First-principles data

| crystal | system | theory | remark | result |
|---|---|---|---|---|
| amorphous In-Ga-Zn oxide (In:Ga:Zn = 2:2:1) | O atom (bonded to 1 In and 2 Ga at 1.83 to 2.11 Å), defect-free, quenched sample 7 | r²SCAN with semicore states | such values missed their lab check; a learned potential made the glass | ¹⁷O QCC (C_Q) 5.93 MHz |
| the reaction CHNH2* → NH2* + CH* on Si-terminated tetragonal WSi2(112) | - | optB88-vdW//rev-vdW-DF2 | not checked against measurements; the surface itself rearranges | ΔEr (each adsorbed species calculated separately) -1.47 eV |